Simulation summary

a rearranged form of bare monoclinic ZrO2(001), after adsorbing 8.4 HBr per nm² (1.07 nm² cell) was studied in r2SCAN+rVV10 (remark: a rebuilt layer, which a real surface needn't reach; from a provisional projection), where its ICOHP(Br-Zr), mean for added Br bonded to 1 Zr equals -3.71 eV and its mean ICOBI per Br–Zr bond, added Br with 1 Zr neighbors equals 0.76.